wurtzite ZnO alloyed with Li and In at 16.7% and 16.7% of the cation sites, respectively, fully relaxed, one Zn32Li8In8O48 SQS, uniform switching through the layered hexagonal (P6_3/mmc) structure; r²SCAN+rVV10 (remark: not checked against measurements); ferroelectric switching energy barrier: 44.2 meV per formula unit; energy of the polarization-reversed state with respect to the starting state, for a fixed dopant arrangement: -0.5 meV per formula unit; ferroelectric polarization Ps along c, half of the total reversal 2P_s: 75.7 μC cm⁻²
ordered Mg0.5Zn0.5Se in P-4m2, no. 115, Rh_{Zn}, chemically ordered alloy; HSE06; r_min(Rh–Se), charge state q = +1: 2.41 Å; Rh off-site displacement, q = +1: 0.01 Å; r_min(Rh–Se), charge state q = 0: 2.50 Å; Rh off-site displacement, q = 0: 0.01 Å; r_min(Rh–Se), charge state q = -1: 2.50 Å; Rh off-site displacement, q = -1: 0.35 Å